{"compound": "O vacancy with added 2 F near the interface of Al-doped HfO2/SiO2 on Si(001)", "system": "0.5 Å into the amorphous SiO2 from interface 2, the first interface of SiO2 with HfO2", "method": "DFT-r2SCAN", "remark": "one site in one model; shallow levels aren't counted", "stable charge across the gap of Si [e]": 0.00}